Simulation summary

formula	space group	system	method	remark	result
monoclinic LiAgZn4Al2O8	Pc	(11-1) facet	r²SCAN	may be polar	surface energy σ 1.04 J/m2
orthorhombic Zn3AsTe2	Cmc21	(310) facet	r²SCAN	-	work function φ 5.22 eV
Ba2CuScO3Te	P4/nmm	-	r2SCAN+rVV10	-	V/N 18.8 Å³ per atom
Y17FeMo6O36	P1	-	r2SCAN+U	-	B_0 159 GPa
Be8Sn5Se10Cl16	P-1	-	HSE06	-	calculated VBM–CBM gap 1.36 eV
trigonal KZr2N3	P-3m1	elements: metals	r²SCAN	-	lowest antisite pair formation energy 5.51 eV
trigonal Ti4Al2C3	P-3m1	(0001) facet, sites: 1	RPA, on RPBE's structures	-	E_ads(H) from the RPA 0.12 eV; E_ads(N) from the RPA -1.56 eV; RPA adsorption energy difference ΔE_H* − ΔE_N* 1.68 eV
LaBi15W8O48	P1	-	r2SCAN+rVV10	-	total magnetic moment per atom 0.00 Bohr magnetons per atom